Simulation summary

MgMnTi2O6 in R3 by r²SCAN+U -> energy of formation -3.0 eV/atom